(CH3)2NNH2* on cod-precovered Ru(0001) (1.3 cod/nm²), 1.59 nm² cell, cod: 1,5-cyclooctadiene | optB88-vdW//rev-vdW-DF2 (remark: the same calculation in rev-vdW-DF2 missed its lab check on clean surfaces; the clean surface's cell may differ in width) | change in adsorbate binding energy from the clean surface (positive = weakened, negative = strengthened): 0.34 eV
the gas-phase abstraction Sc(MeCp)3 + CH3 → Sc(cyclo[C(CH2)CHCHCHCH])(MeCp)2 + CH4 | PBE0-D3(BJ)//ωB97X-D3(BJ) (remark: the same calculation in ωB97M-V missed its lab check on transition metals' reaction enthalpies) | ΔH of reaction at 298 K: -94.0 kJ mol⁻¹
half-reaction [SnCl2(OH)2(H2O)2](aq) + 2 H⁺(aq) + 2 e⁻ ⇌ [SnCl2(H2O)](aq) + 3 H2O | r2SCAN-D4/SMD//B3LYP-D4 with no outer waters (remark: the same calculation in ωB97M-V/SMD missed its lab check; the method's mean absolute error on like measurements is 0.26 V) | standard half-cell reduction potential versus SHE: 0.36 V
amorphous mixed oxide of indium, gallium and zinc in the atomic proportions 1:2:1, O atom (neighbours Ga at 1.84 Å (which has 3 O), Zn at 1.88 Å (4 O), In at 2.04 Å (6 O); 3.01 Å from the defect) at an O vacancy holding one H (charge 0; as H on metal; the missing O was bonded to 2 Ga and 1 Zn; nearest metals Zn at 1.7 Å, Ga at 1.9 Å, Ga at 1.9 Å, Ga at 3.1 Å and Zn at 3.3 Å) | r²SCAN (remark: not checked against measurements; a learned potential made the glass; it may ionize in a larger cell; this form is never the stable one in HSE06) | ¹⁷O a_iso: -84.0 MHz | oxygen-17 principal hyperfine parameter A of smallest magnitude: -75.0 MHz | ¹⁷O hyperfine coupling Ayy (intermediate-magnitude principal value): -76.0 MHz | ¹⁷O hyperfine tensor eigenvalue of greatest magnitude: -100 MHz